First-principles data

Compound & Space group & Case & Functional & Remark & Result \\
\hline
La$_{4}$PoTe$_{3}$ & Pm$\bar{3}$m & neutral missing lanthanum atom (next to 6 Te), 32 atoms/cell & r²SCAN+SOC & - & DOS near E$_{F}$ (about ±0.4 eV) 0.654 states/eV per atom \\
Mg8Ta3NbO18 & P3 & - & r2SCAN meta-GGA & - & cell volume per atom 10.7 Å³/atom \\
Ca3STe2 & P63/mmc & - & optPBE-vdW & - & harmonic average of the effective mass of holes over crystal directions 0.373 m0 \\
VZr$_{2}$Hf$_{2}$N$_{5}$ & C2/m & - & HSE06 hybrid DFT & - & DOS near E$_{F}$ (about ±0.2 eV) 0.295 states/eV per atom; spin polarization near E$_{F}$ 15.96 %; highest spin magnetic moment among all atomic sites 1.973 μ_B \\
ordered Ga$_{0.625}$Al$_{0.375}$Sb & Cm & - & PET-MAD-S 1.6 (machine-learned potential) & - & Hill-averaged shear modulus G$_{H}$ 27.08 GPa; E$_{Hill}$ 68.74 GPa; Voigt-Reuss-Hill Poisson ratio ν$_{VRH}$ 0.270; empirically predicted hardness H$_{V}$ 4.088 GPa \\
Sn$_{3}$ZrSSe$_{7}$ & P1 & nitrogen-for-selenium substitution (site 1 of 7), substitution level 1/14 & HSE06+D3(BJ) & - & energy of substitution 1.96 eV \\
Ni$_{3}$Pd(10$\bar{1}$0) & R$\bar{3}$m & 5.2 Å thick film & HSE06 hybrid DFT & - & calculated bandgap energy 0.00 eV \\
Pt$_{4}$W(110) & I4/m & 8.8 Å thick film & HSE06 hybrid DFT & - & electron work function 4.98 eV \\
Na2Li2HfO4 & C2/m & (001) surface, 18.4 Å film & BEEF-vdW & doubtful: it includes the strain energy of another functional's geometry & surface energy per unit area 0.49 J m-2 \\
CsCl-type potassium fluoride & - & oxygen-for-fluorine substitution, substitution level 1/16 & r2SCAN meta-GGA & - & a 3.186 Å; mean dopant–neighbour distance over the 8 closest atoms 2.783 Å; relative change in volume per atom 0.735 % \\
ZnMgSeTe & R3m & neutral missing zinc atom, 28 atoms/cell & HSE06 hybrid DFT & doubtful & total magnetization of the cell 0.500 μ_B; highest spin magnetic moment among all atomic sites 0.179 μ_B \\
Cu$_{3}$Ni & C2/m & neutral oxygen interstitial, 32 atoms/cell & r2SCAN meta-GGA & doubtful: the average over energy may be far from the value at the Fermi level itself, and can even change the other way & DOS near E$_{F}$ (about ±0.4 eV) 0.468 states/eV per atom \\